{"compound": "CaBr2", "space_group": "Fm-3m", "method": "HSE06", "calculated band gap [eV]": 5.05}
{"compound": "Zr2PdAl3", "space_group": "R-3m", "method": "HSE12s", "calculated band gap [eV]": 0.00}
{"compound": "trigonal Br6CdRbY", "space_group": "P312, #149", "method": "HSE06", "calculated band gap [eV]": 4.59}
{"compound": "monoclinic strontium dialuminate", "space_group": "C2/c, #15", "system": "[010] axis strained uniaxially by -2%", "method": "r²SCAN+D4", "calculated band gap [eV]": 4.59, "lab value": "SrAl4O7 (C2/c): optical gap = 5.11 eV (powder, doped with 15% Dy3+, combustion synthesis, UV absorption)"}
{"compound": "monoclinic C4Ca3Co", "space_group": "C2/m, #12", "method": "mBEEF", "calculated band gap [eV]": 0.00}
{"compound": "monoclinic S2SeTeZn4", "space_group": "Pm, #6", "system": "[100] axis strained uniaxially by -1.6%", "method": "DD-RSH-CAM", "calculated band gap [eV]": 2.48}
{"compound": "rhombohedral CdHg4SeTe4", "space_group": "R3m, #160", "system": "(11-20) plane strained biaxially by +3%", "method": "HSE12s", "calculated band gap [eV]": 0.00}
{"compound": "orthorhombic MoPtRhRu", "space_group": "Pmmm, #47", "method": "SOGGA", "calculated band gap [eV]": 0.00}